Computed values

| Formula | Symmetry | Case | Functional | Remark | Si-29 contact hyperfine constant [MHz] | ²⁹Si anisotropic hyperfine parameter b (with A∥ = a + 2b) [MHz] |
|---|---|---|---|---|---|---|
| beta-silicon nitride | - | interstitial Fe, charge -2, spin 1, about Cs symmetry, nucleus: Si with 4 N at 1.71 to 1.79 Å and 1 Fe at 2.35 Å, 2.35 Å from the atom with the most spin | DD-PBE0 on HSE06 geometries | the isotropic part lacks core polarization | 5.17 | -0.42 |
| diamond cubic Si | Fd-3m | B on Si's site next to Pt on Si's site, charge 0, spin 1/2, about C3v symmetry, nucleus: Si with 4 Si at 2.35 to 2.37 Å, 6.14 Å from the atom with the most spin, mean of 3 alike | PBEsol on HSE06 geometries | the isotropic part lacks core polarization | -19.9 | -4.29 |
| low quartz (silica) | - | interstitial Fe, charge +1, spin 3/2, about C2 symmetry, nucleus: Si with 4 O at 1.59 to 1.64 Å, 2.73 Å from the atom with the most spin | DD-PBE0 on HSE06 geometries | the isotropic part lacks core polarization | 1.59 | -0.75 |
| 4H-silicon carbide | - | pair made of substitutional P on the C site and interstitial H, 4H polytype, charge +1, spin 1/2, on the hexagonal site of C, about Cs symmetry, nucleus: Si with 3 C at 1.85 Å and 1 P at 2.15 Å, 2.48 Å from the atom with the most spin, mean of 2 alike | PBEsol on HSE06 geometries | this charge is never the stable one; the isotropic part lacks core polarization | -23.8 | -2.72 |